First-principles data

| compound | space group | functional | lowest ω_opt(Γ) (< 0 if imaginary) [1/cm] |
|---|---|---|---|
| CoNi₇ | No. 225 | MEAM (force field) | 164.2 |
| C₂₀H₁₈ | No. 5 | rVV10 | 41.29 |